First-principles data

compound, system, theory, mean coordination bond length ⟨Bi–O(carboxyl)⟩ [Å], average Bi–Ow bond distance [Å], number of hydrogen bonds accepted from the solute by outer-shell water molecules, number of H-bonds accepted by the solute from the outer waters
[Bi(C₂O₄)₂(H₂O)₄]⁻ in aqueous solution, "dodecahedral, singlet, ligand bound by 4 carboxyl O; ligand, in any protonation state: oxalate", B3LYP-D4/C-PCM with 12 explicit outer waters, 2.397, 2.643, 7, 10